First-principles data

Q: What does hybrid DFT (HSE06) give for Na2LiRhH6 (#164)?
A: The theoretical Eg is 3.98 eV.

Q: What does AM05 give for AlBN2 (#160)?
A: The theoretical Eg is 2.78 eV.